Computed values

* gas-phase dissociative electron attachment e⁻ + Zr(SiH3)(OMe)3 → Zr(SiH3)(OMe)2⁻ + OCH3: PBE0-D3(BJ)//ωB97X-D3(BJ) (remark: not checked against measurements; a ground state's spin is unsure) 0 K thermochemical limit for the reaction 4.24 eV
* InGaZnO₄ (space group No. 10), Ga-on-Zn antisite, Ga and Zn ordered in rows, charge +1, atom: O with 3 Ga at 1.90 to 1.95 Å and 1 Zn at 2.42 Å, 1.9 Å from the defect: PBEsol ΔSCF on r2SCAN geometries (remark: such values missed their lab check) O 1s core-level shift relative to the same site in the perfect crystal 0.75 eV, ΔEB(O 1s) relative to the perfect-crystal O site average 1.01 eV
* gas-phase dissociation GeMe3Cl → GeMe3 + Cl: r2SCAN-D4//ωB97X-D3(BJ) (remark: not checked against measurements) bond dissociation energy D_0 4.44 eV
* glassy Ga₂O₃, O atom (bonded to 3 Ga; 3.30 Å from the defect) at an O vacancy holding one H (charge -1; as H on metal; the missing O was bonded to 3 Ga; nearest metals Ga at 1.3 Å, Ga at 1.6 Å, Ga at 2.6 Å, Ga at 3.5 Å and Ga at 3.5 Å): r2SCAN (remark: not checked against measurements; a learned potential made the glass; metals trap two of the electrons, and in HSE06 such forms are almost never as stable as charge +1; without the cell's charged background, about 0.2 eV higher per unit of positive charge; with the core hole its sign may differ) initial-state ΔBE(O 1s) vs. the O mean in the defect-free film -0.54 eV, initial-state oxygen 1s core-electron binding energy minus that of the same atom without the defect -0.68 eV
* extra Mg atom in OSG (SiCOH) with a methyl group on every Si, q = +2, EF = Eg/2 above the VBM, average of the lowest-energy sites of all cells: DD-PBE0 on r2SCAN geometries (remark: not checked against measurements; the glass is a bond-switching model) solution energy (atomic Mg reference) -1.56 eV
* CH₃Br/Mo(321): detailed balance with unit sticking on rev-vdW-DF2 (remark: this method missed its lab check on binding energies) log10(k_des/s⁻¹) at 200 °C 4.5, log10(k_des/s⁻¹) at 300 °C 6.3, log10(k_des/s⁻¹) at 400 °C 7.5
* bare tungsten(110), SiH3(NSi2H6) adsorbed, 1.13 nm² supercell: RPBE//r2SCAN+rVV10 (remark: not checked against measurements) molecular ΔE_ads (negative for binding) -4.45 eV
* gas-phase ion-pair formation e⁻ + Pd(allyl)(OH) → Pd(OH)⁻ + allyl⁺ + e⁻: CCSD(T)//ωB97X-D3(BJ) (remark: not checked against measurements) 0 K thermochemical limit for the reaction 9.64 eV
* TiRuP (space group No. 189), geometry optimized at the r²SCAN level: LAK G/A (ballistic) across (0001) 0.707 ×10¹⁵ S/m², G/A (ballistic) across (101̄0) 0.326 ×10¹⁵ S/m², G/A (ballistic) across (112̄0) 0.324 ×10¹⁵ S/m², G/A (ballistic) across (101̄1) 0.628 ×10¹⁵ S/m²
* amorphous indium gallium zinc oxide with an atomic ratio of In:Ga:Zn = 4:2:3, Ga atom (bonded to 5 O at 1.90 to 2.01 Å), non-defective cell, melt-quench realization 1: r2SCAN (remark: such values missed their lab check; a learned potential made the glass) ⁷¹Ga C_Q 21.6 MHz, asymmetry parameter η of the electric field gradient tensor 0.17
* Si₀.₅Ge₀.₅(100)(2×1) with one F per dimer atom, etch step (*Ge)SiF3 + HF(g) → *GeH + SiF4(g) (HF breaking the last Si-Ge back bond; once the site has reacted with 2 F2), Si site with initial d(Si–F) = 1.56, 1.59, 1.59 Å and d(Si–Ge) = 2.36 Å, 1.22 nm² supercell: HSE06-D3(BJ)//r2SCAN+rVV10 with a ωB97M-V cluster correction (remark: r2SCAN+rVV10 missed its lab check on barriers; a higher saddle may lie on the way; one random arrangement of the alloy; other bonds change too; the saddle covers only a later part of the step; the saddle covers only part of the step) ETS − E_products(ads) 2.05 eV
* TS of the protolysis SiCl₄(g) + N₂H₄(g) → SiCl₃NHNH₂(g) + HCl(g), reaction path with 2S+1 = 1: ωB97X-D3(BJ) length of the breaking Si–Cl bond 2.97 Å, breaking-bond Si-Cl MBO 0.26, length of the breaking H–N bond 1.10 Å, breaking-bond H-N MBO 0.71, forming Si–N bond length 1.83 Å, Si–N Mayer bond order (forming bond) 1.01
* OH-terminated amorphous SiO₂ (4.1 OH nm⁻²), reaction O-H* + Hf(MeCp)2Me2 → O-Hf(MeCp)2Me* + CH4 (Hf(MeCp)2Me2 = dimethylbis(methylcyclopentadienyl)hafnium) at a full inhibitor layer of acetic acid (bound by AcOH + OH* → C2H3O2* + H2O; 3.4 per nm²), 1.45 nm² surface unit cell, gas-phase pressure of 10 Pa: transition-state theory on ωB97M-V//r2SCAN+rVV10 (remark: not checked against measurements; one patch of a glass that a learned potential made; the slab has a lower form; with estimated vibrations) log10 of the first-order rate constant for reaction of the adsorbed species, in s⁻¹, at 250 °C -3.9
* pair of neutral Cd and Te atoms in vacuum, collision: head-on, energy: CM frame, electronic state: lowest found: scalar-relativistic r2SCAN (remark: not checked against measurements) minimum internuclear distance at a collision energy of 1 eV 2.100 Å, minimum internuclear distance at a collision energy of 3 eV 1.970 Å, minimum internuclear distance at a collision energy of 10 eV 1.753 Å, minimum internuclear distance at a collision energy of 30 eV 1.510 Å, minimum internuclear distance at a collision energy of 100 eV 1.233 Å, minimum internuclear distance at a collision energy of 300 eV 0.990 Å
* a 6-atom Ir cluster on Ta(110), lowest heaped or upright form: r2SCAN+rVV10 closest Ir···Ir contact within the cluster 2.41 Å, shortest distance to a surface Ta atom 2.45 Å, net atomic charge summed over the cluster, Bader method -5.36 e, Hirshfeld-partitioned net spin moment on the supported cluster 0.0 μ_B, E_adh, frozen free-cluster reference (positive = bound) 30.80 eV
* the reaction acac* + HCOOH* → Hacac* + HCOO* on Cu(111), Hacac: acetylacetone (enol), acac: acetylacetonate: harmonic transition-state theory on r2SCAN+rVV10//rev-vdW-DF2 (remark: the same calculation in rev-vdW-DF2 missed its lab check on barriers; no saddle, as the path falls straight to the products) log10 of the forward rate constant in s⁻¹ at 200 °C, per site at unit coverages 13.0, log10 of the forward rate constant in s⁻¹ at 300 °C, per site at unit coverages 12.9, log10 of the forward rate constant in s⁻¹ at 400 °C, per site at unit coverages 12.7, log10(k_rev/s⁻¹) at 300 °C, per site at unit coverages 10.1